Simulation summary

Formula & Case & Functional & Remark & Rising-edge energy at 0.25 Mb in the O K-edge absorption spectrum [eV] & O K-edge absorption centroid position in the 528–548 eV window [eV] & O K-edge XAS peak position (1st of 2 peaks) [eV] & E$_{peak}$ (O K-edge XAS, 2nd of 2 peaks) [eV] \\
\hline
melt-quenched amorphous InGaZnO$_{4}$ (quench rate 270 K/ps) & O atom (of a hydroxyl; neighbours In at 2.16 Å (which has 6 O), In at 2.25 Å (6 O), Zn at 2.26 Å (5 O), Zn at 2.45 Å (5 O); H at 0.969 Å; 0.97 Å from the defect) at interstitial H (charge +1; as a hydroxyl; nearest metals In at 2.5 Å, Zn at 2.5 Å, Zn at 2.7 Å, Zn at 2.7 Å and In at 2.7 Å), broadening width 1 eV, energies corrected to reproduce the experimental peak in ZnO & LAK with a full core hole on r²SCAN geometries & such values missed their lab check; a learned potential made the glass & 533.25 & 539.47 & 535.0 & 540.8 \\